Calculated properties

Crystal & System & Functional & Remark & Domain-wall energy per unit length (negative when stripes are favoured) [meV/Å] & Maximum polar displacement between domain walls normalized to the single-domain value \\
\hline
an uncharged 180° domain wall in an NbOI2-type monolayer of NbOClI (Cl above, I below) & started within a pair of chains, two walls per 2 cells & r²SCAN+rVV10 & not checked against measurements; the wall may be at a saddle, and functionals differ widely & 0.36 & 0.97 \\
uncharged 180° domain wall in an NbOI2-type monolayer of NbOCl2 & at +4% strain along the metal-oxygen chain axis with the other axis held, started between two pairs of chains, two walls per 2 cells & r²SCAN+rVV10 & not checked against measurements; the wall may be at a saddle, and functionals differ widely & 0.07 & 1 \\